Calculated properties

Fr₂Ag₃Cl₅ (C2/m)
functional: r²SCAN+SOC
remark: doubtful: it includes the strain energy of another functional's geometry
formation energy per atom: -1.26 eV per atom

AuGaSn (F-43m)
functional: rev-vdW-DF2
formation energy per atom: -0.16 eV per atom

K2CdThTe2S2 (P2/m)
functional: HSE06
remark: doubtful: it includes the strain energy of another functional's geometry
formation energy per atom: -1.35 eV per atom

TaTiPd₄Zn₂ (Cmmm)
functional: r2SCAN
formation energy per atom: -0.49 eV per atom